| formula | space group | theory | result | measured |
|---|---|---|---|---|
| barium iron titanium oxide BaFe<sub>3</sub>TiO<sub>7</sub> | #149 | r²SCAN+U | mass per unit volume 4.78 g/cm3 | - |
| LaMn4B4 | P42/n | PBE | mass per unit volume 6.60 g/cm3; decomposition energy ΔE<sub>d</sub> (compound minus competing phases) 49 meV per atom; cohesive energy E<sub>c</sub> 5.37 eV atom⁻¹; D(E<sub>F</sub>) 0.55 per eV per atom | - |
| ErHTe | #194 | PBE | mass per unit volume 8.55 g/cm3; decomposition energy ΔE<sub>d</sub> (compound minus competing phases) 42 meV per atom | - |
| Ag<sub>3</sub>PS<sub>4</sub> | #31 | r²SCAN+rVV10 | mass per unit volume 4.80 g/cm3; decomposition energy ΔE<sub>d</sub> (compound minus competing phases) -16 meV per atom; cohesive energy E<sub>c</sub> 3.42 eV atom⁻¹ | - |
| potassium niobium sulfide K<sub>4</sub>Nb<sub>2</sub>S<sub>11</sub> | #5 | r²SCAN+rVV10 | mass per unit volume 2.55 g/cm3; decomposition energy ΔE<sub>d</sub> (compound minus competing phases) 55 meV per atom; cohesive energy E<sub>c</sub> 4.03 eV atom⁻¹ | - |
| NaMnGe<sub>2</sub>O<sub>6</sub> | #15 | r²SCAN+rVV10 | mass per unit volume 4.65 g/cm3; decomposition energy ΔE<sub>d</sub> (compound minus competing phases) 2 meV per atom; cohesive energy E<sub>c</sub> 4.97 eV atom⁻¹ | - |
| bismuth vanadium oxide BiVO<sub>4</sub> | #11 | r2SCAN | mass per unit volume 5.95 g/cm3; cohesive energy E<sub>c</sub> 5.15 eV atom⁻¹ | BiVO4 (pucherite, Pbcn): density = 6.69 g/cm³ |
| LiYSn intermetallic | #194 | r2SCAN | mass per unit volume 5.11 g/cm3; cohesive energy E<sub>c</sub> 3.75 eV atom⁻¹; D(E<sub>F</sub>) 0.20 per eV per atom | - |
| Lu4Sn3O12 | P-1 | r2SCAN | mass per unit volume 8.65 g/cm3; decomposition energy ΔE<sub>d</sub> (compound minus competing phases) 8 meV per atom; cohesive energy E<sub>c</sub> 6.15 eV atom⁻¹ | - |
| rubidium lithium gold iodide Rb<sub>2</sub>LiAuI<sub>6</sub> | #139 | r²SCAN+rVV10 | mass per unit volume 4.77 g/cm3; decomposition energy ΔE<sub>d</sub> (compound minus competing phases) 77 meV per atom; cohesive energy E<sub>c</sub> 2.51 eV atom⁻¹ | - |
| cesium rubidium scandium iodide CsRbSc<sub>2</sub>I<sub>6</sub> | #194 | r²SCAN+rVV10 | mass per unit volume 4.49 g/cm3; decomposition energy ΔE<sub>d</sub> (compound minus competing phases) 41 meV per atom; cohesive energy E<sub>c</sub> 3.34 eV atom⁻¹ | - |
| zinc beryllium nitride ZnBe<sub>2</sub>N<sub>2</sub> | #44 | r2SCAN | mass per unit volume 3.19 g/cm3; decomposition energy ΔE<sub>d</sub> (compound minus competing phases) 116 meV per atom; cohesive energy E<sub>c</sub> 4.44 eV atom⁻¹ | - |
| CeIrAl4Si2 | P4/mmm | PBE | mass per unit volume 5.72 g/cm3; decomposition energy ΔE<sub>d</sub> (compound minus competing phases) -42 meV per atom; cohesive energy E<sub>c</sub> 4.95 eV atom⁻¹; D(E<sub>F</sub>) 0.71 per eV per atom | - |
| copper nickel fluoride CuNi<sub>2</sub>F<sub>6</sub> | #12 | PBE | mass per unit volume 4.68 g/cm3; decomposition energy ΔE<sub>d</sub> (compound minus competing phases) 38 meV per atom; cohesive energy E<sub>c</sub> 3.83 eV atom⁻¹ | - |
| filled skutterudite LaFe<sub>4</sub>Sb<sub>12</sub> | - | r2SCAN | mass per unit volume 7.84 g/cm3; decomposition energy ΔE<sub>d</sub> (compound minus competing phases) 46 meV per atom; cohesive energy E<sub>c</sub> 3.26 eV atom⁻¹; D(E<sub>F</sub>) 0.23 per eV per atom | - |
| chalcopyrite AgFeSe<sub>2</sub> | #122 | r2SCAN | mass per unit volume 5.56 g/cm3; cohesive energy E<sub>c</sub> 3.47 eV atom⁻¹ | - |
| K<sub>2</sub>Zn<sub>3</sub>Si<sub>2</sub>Se<sub>8</sub> | #5 | r²SCAN+rVV10 | mass per unit volume 4.43 g/cm3; cohesive energy E<sub>c</sub> 3.39 eV atom⁻¹ | - |
| potassium molybdenum telluride K<sub>2</sub>MoTe<sub>4</sub> | #121 | PBE | mass per unit volume 3.74 g/cm3; decomposition energy ΔE<sub>d</sub> (compound minus competing phases) 182 meV per atom; cohesive energy E<sub>c</sub> 2.96 eV atom⁻¹ | - |
| OsAsTe | P21212 | r2SCAN | mass per unit volume 10.83 g/cm3; decomposition energy ΔE<sub>d</sub> (compound minus competing phases) 62 meV per atom; cohesive energy E<sub>c</sub> 4.63 eV atom⁻¹ | OsAsTe (arsenopyrite type, P21/c): density = 10.99 g/cm³ (298 K, X-ray density) |
| Sb<sub>2</sub>O<sub>3</sub> | #199 | PBE | mass per unit volume 2.34 g/cm3; decomposition energy ΔE<sub>d</sub> (compound minus competing phases) 73 meV per atom; cohesive energy E<sub>c</sub> 4.16 eV atom⁻¹ | Sb2O3 (phase not stated): density = 5.67 g/cm³ (powder, white pigment, printed as relative density), cohesive energy = 4.0547 eV per atom (0 K) |
| MnCoRuSb | F-43m | r2SCAN | mass per unit volume 9.79 g/cm3; cohesive energy E<sub>c</sub> 4.38 eV atom⁻¹; D(E<sub>F</sub>) 0.32 per eV per atom | - |
| mercury zinc telluride HgZn<sub>3</sub>Te<sub>4</sub> | #115 | r2SCAN | mass per unit volume 6.24 g/cm3; cohesive energy E<sub>c</sub> 2.21 eV atom⁻¹ | - |
| Mg2FeH6 | P-3m1 | r2SCAN | mass per unit volume 2.32 g/cm3; decomposition energy ΔE<sub>d</sub> (compound minus competing phases) 129 meV per atom; cohesive energy E<sub>c</sub> 2.65 eV atom⁻¹ | Mg2FeH6 (Fm-3m): density = 2.72 g/cm³ |
| potassium rhenium chloride KReCl<sub>6</sub> | #84 | PBE | mass per unit volume 2.98 g/cm3; decomposition energy ΔE<sub>d</sub> (compound minus competing phases) 27 meV per atom; cohesive energy E<sub>c</sub> 3.15 eV atom⁻¹; D(E<sub>F</sub>) 0.74 per eV per atom | - |